* oxygen-assisted abstraction CH3OH* + O* → CH3O* + OH* on Ru(0001) precovered with 11.8 O per nm², simulation cell of 1.02 nm² in the surface plane: rev-vdW-DF2 (remark: not checked against measurements) reaction energy (each species adsorbed separately) 0.01 eV
* Si(111), with one Br on each top Si atom, etch step (*Si)2SiBr2 → the surface without it + SiBr2(g) (SiBr2 leaving; once the site has reacted with 1 HBr), 1.15 nm² cell: RPBE//r2SCAN+rVV10 (remark: not checked against measurements; includes the strain of a crowded layer; other bonds change too) reaction energy (to the adsorbed products, before desorption) -1.06 eV
* CH3OH(ads) → CH2OH(ads) + H(ads) on the Mo(321) surface: RPBE//rev-vdW-DF2 (remark: not checked against measurements) reaction energy (each species adsorbed separately) -0.54 eV
* methylated a-SiO2 (SiOCH model) with 2.8 Si-CH3 and 1.4 OH per nm², reaction O-H* + SiH3Me → O-SiH2Me* + H2 (SiH3Me = methylsilane), lateral cell area: 1.45 nm²: HSE06-D3(BJ)//r2SCAN+rVV10 (remark: not checked against measurements; one patch of a glass that a learned potential made; the slab may have a lower form) reaction energy (from the separated reactants to the adsorbed products) -1.22 eV, reaction energy (from the separated reactants to the separated products) -1.15 eV, desorption energy of the gaseous product 0.07 eV
* reaction Rh(acac)* → Rh(CH3C(O)CHC(CH2)O)* + H* on Rh(211), acac: acetylacetonate: RPBE//rev-vdW-DF2 (remark: this method puts whole depositions too far uphill) reaction energy (each species adsorbed separately) -0.29 eV
* NH2/NH-terminated amorphous Si3N4 (4.3 NH2/nm², 4.3 NH/nm²), reaction N-H* + MoO2Br2 → N-MoO2Br* + HBr, lateral cell area: 1.16 nm²: optB88-vdW//r2SCAN+rVV10 (remark: not checked against measurements; its edge-sharing tetrahedra may be unusually reactive; one patch of a glass that a learned potential made; the adsorbed by-product has given its proton to another atom; the slab has a lower form) reaction energy (from the separated reactants to the adsorbed products) -1.48 eV, desorption energy of the gaseous product 1.34 eV
* CF2(ads) → CF(ads) + F(ads) on the Co(0001) surface: optB88-vdW//rev-vdW-DF2 (remark: not checked against measurements) reaction energy (each species adsorbed separately) -1.29 eV
* the reaction SiH3OC(CF3)(CHC(CF3)(O))* → SiH2OC(CF3)(CHC(CF3)(O))* + H* on Cu(111): optB88-vdW//rev-vdW-DF2 (remark: not checked against measurements) reaction energy (each species adsorbed separately) -0.26 eV
* the reaction SiBrI2* → SiBrI* + I* on Si-terminated hexagonal MoSi2(10-11): r2SCAN+rVV10//rev-vdW-DF2 (remark: not checked against measurements; the surface itself rearranges) reaction energy (each species adsorbed separately) -1.00 eV
* amorphous Al2O3 with 7.2 OH per nm², reaction O-H* + Ru(EtCp)2 → O-Ru(EtCp)* + EtCpH (Ru(EtCp)2 = bis(ethylcyclopentadienyl)ruthenium), 1.11 nm² cell: HSE06-D3(BJ)//r2SCAN+rVV10 (remark: not checked against measurements; one patch of a glass that a learned potential made; the slab has a lower form) reaction energy (from the separated reactants to the adsorbed products) 0.50 eV, reaction energy (from the separated reactants to the separated products) 1.44 eV, desorption energy of the gaseous product 0.94 eV
* H2(ads) → 2 H(ads) on Ir(111) covered with 5.8 CO nm⁻², simulation cell of 1.03 nm² in the surface plane: RPBE//rev-vdW-DF2 (remark: not checked against measurements) reaction energy (each species adsorbed separately) -0.54 eV
* amorphous HfO2 with 6.7 OH per nm², reaction CH3S* + H* → MeSH at a full inhibitor layer of methanethiol (bound by MeSH + OH* → CH3S* + H2O; 3.3 per nm²), 1.19 nm² cell: r2SCAN+rVV10 (remark: this method missed its lab check on layers' densities and losses; one patch of a glass that a learned potential made) reaction energy (to the adsorbed products) 0.80 eV, reaction energy (to the separated products) 2.21 eV, desorption energy of the gaseous product 1.41 eV